Calculations on the reaction H2O(g) → OH* + H* (dissociative adsorption; OH goes to the Si adatom and H to the Si rest atom) at an adatom and the nearest rest atom (bare Si and bare Si) on clean Si(111)-2×2 with adatoms (1.54 nm² cell) with HSE06-D3(BJ)//r2SCAN+rVV10 (remark: its k-points omit Γ, so the gap may be too wide) yield a theoretical energy gap of the unreacted thin slab including surface states of 1.12 eV, a top of the slab's occupied states referenced to vacuum before the step of -5.25 eV, an E_LUMO of the slab vs. vacuum (before the step) of -4.13 eV, a theoretical thin-slab Eg at the TS including surface states of 1.05 eV and a theoretical final-state thin-slab band gap (products adsorbed, surface states included) of 1.03 eV.

Calculations on the etch step (*O)3SiF + HF(g) → (*O)2SiF2 + *OH (HF breaking the Si-O back bond) on α-cristobalite SiO₂(101) slab terminated with F at an areal density of 4.9 nm⁻² (1.63 nm² supercell) with HSE06-D3(BJ)//r2SCAN+rVV10 yield a theoretical E_gap (thin slab, incl. surface states, before reaction) of 8.23 eV, a highest occupied orbital energy of the initial slab on the absolute vacuum scale of -10.3 eV, an energy of the lowest unoccupied state of the initial slab, referenced to vacuum of -2.07 eV, a theoretical Eg of the thin slab at the TS, surface states included of 8.11 eV and a theoretical electronic band gap of the product-adsorbed thin slab, with surface states included of 8.19 eV.

Calculations on the etch step (*N)2(*NH)SiF + HF(g) → (*N)2SiF2···*NH2 (HF adding across the Si-N back bond (to *NH), with a neighbouring group of the surface as the proton's relay) on β-Si₃N₄(0001) with a mixed termination of 6.0 OH nm⁻² and 6.0 NH nm⁻² (1.50 nm² supercell) with HSE06-D3(BJ)//r2SCAN+rVV10 (remark: one edge is a state of the slab's back; the surface is metastable, as it has a lower form) yield a theoretical E_gap (thin slab, incl. surface states, before reaction) of 5.01 eV, a highest occupied orbital energy of the initial slab on the absolute vacuum scale of -7.21 eV, an energy of the lowest unoccupied state of the initial slab, referenced to vacuum of -2.20 eV and a theoretical electronic band gap of the product-adsorbed thin slab, with surface states included of 5.02 eV.